{"compound": "polar orthorhombic (Pca21) HfO2 with Sn on 6.25% of the cation sites", "system": "(111) film at 0% biaxial strain, one quasi-random Hf30Sn2O64 cell, uniform polarization reversal through the tetragonal structure", "method": "r2SCAN", "remark": "not checked against measurements", "energy barrier to polarisation reversal, ΔEb [meV per formula unit]": 79.0, "energy offset of the reversed-polarization state from the starting state, without dopant migration [meV per formula unit]": 0.7, "ferroelectric polarization Ps along c, half of the total reversal 2P_s [μC cm⁻²]": 50.2}